compound; space group; system; method; atomic volume [Å³/atom]
HfAu4; I4/m; -0.5% uniaxial strain along [001]; PET-OMat-S (machine-learned potential); 18.1